First-principles data

Crystal & Symmetry & System & Theory & Remark & Result \\
\hline
Si2HCl5 & P21/c & at 1 GPa & HSEsol & - & computed min. direct gap 5.854 eV; direction-averaged hole mass m$_h$ (harmonic mean) 2.393 m_0 \\
Ti2Pt2Se5Te3 & P3m1 & - & LDA & - & average DOS within approximately ±0.4 eV of the Fermi level 0.537 states/eV per atom \\
CdCoAl$_4$O$_8$ & F$\bar{4}$3m & - & PET-OMat-S (machine-learned potential) & - & cell volume per atom 10.3 A^3/atom \\
MnAu$_5$ & Pmmn & treated as non-magnetic & SCAN & - & average DOS within approximately ±0.4 eV of the Fermi level 1.092 states/eV per atom \\
NiGaO$_3$ & P6$_3$/mmc & lattice parameters set to MnGaO$_3$ values & r²SCAN & - & net spin moment 0.20 μ_B/atom \\
C$_6$H$_6$BrNO & P2$_1$ & - & LDA & doubtful: it includes the strain energy of another functional's geometry & formation energy per atom -0.23 eV/atom \\
U4Ir4TlIn & P4/m & +2.25% biaxial strain in the (001) plane, other dimensions held & PBEsol & - & average DOS within approximately ±0.2 eV of the Fermi level 2.274 states/eV per atom; degree of spin polarisation around E$_F$ 49.00 %; largest local spin magnetic moment μ$_{spin}$ 1.014 Bohr magnetons; energy relative to the unstrained structure 21.38 meV/atom; direction-averaged in-plane stress σ$_{ip}$ (positive for tension) 6.836 GPa \\
CrGaF$_6$ & R$\bar{3}$ & - & PBEsol & - & net spin moment 0.38 μ_B/atom \\
Mg2Y2Rh4SnSi3 & P-1 & P-1 order with 42% unlike pairs & MACE-MPA-0 (machine-learned potential) & - & modulus of rigidity (Hill average) 54.49 GPa; Young's modulus (Voigt–Reuss–Hill average) 139.4 GPa; frequency of the highest optical mode at Γ in the computed cell 340.9 cm^-1; energy difference ΔE with respect to the Cm ordered configuration -5.044 meV/atom; Poisson's ratio (Hill) 0.279; longitudinal wave speed c$_L$ in a polycrystal 5.212 km/s \\
TaPt$_2$S$_2$Se$_4$ & P3m1 & - & TASK & - & average DOS within approximately ±0.2 eV of the Fermi level 0.233 states/eV per atom \\
Ca$_4$Cd$_2$As$_2$BiSb & Cm & lattice parameters set to Ca$_4$Mg$_2$As$_2$BiSb values & PBE0 & - & computed min. direct gap 1.655 eV \\
TiMo$_2$S$_2$Se$_4$ & P3m1 & -1% uniaxial deformation along [1$\bar{1}$00] & r²SCAN+D3(BJ) & - & average DOS within approximately ±0.2 eV of the Fermi level 0.242 states/eV per atom; energy relative to the unstrained structure 1.103 meV/atom; uniaxial stress (tension positive) -1.630 GPa \\
Ba$_2$CaNbO$_6$ & C2/m & - & PBEsol & - & cell volume per atom 15.0 A^3/atom \\
ordered In$_{0.5}$Al$_{0.5}$P$_{0.75}$Sb$_{0.25}$ & Cm & lattice parameters set to Ga$_2$Al$_2$P$_3$Sb values & r²SCANh & - & computed band-gap energy 1.10 eV \\
ordered Mg$_{0.25}$Cd$_{0.25}$Hg$_{0.5}$Se & R3m & R3m atomic arrangement with 10% mixed pairs & N12 & doubtful: it includes the strain energy of another functional's geometry & formation energy per atom -0.47 eV/atom \\
Ag3NO3Se & R3c & - & r²SCAN & - & average electron effective mass 0.47 m_0 \\